crystal; method; static permittivity behind the polarons; mean energy of the longitudinal polar phonons [meV]
γ-Mg2GeO4; r2SCAN+rVV10; 7.9; 87